Computed values

We ran PET-MAD-S 1.6+D3(BJ) (machine-learned potential) on AlTeF (space group P1̄, no. 2) and found that its modulus of rigidity (Hill average) is 13.83 GPa, its VRH Young's modulus is 34.41 GPa and its Poisson's ratio (Hill) is 0.244.
When Cs₂MoI₃Br₃ (space group P3̄m1, no. 164) (biaxially strained by -1% in the (0001) plane) is calculated with HSE06, the largest local magnetic moment (spin contribution) is 1.794 Bohr magnetons.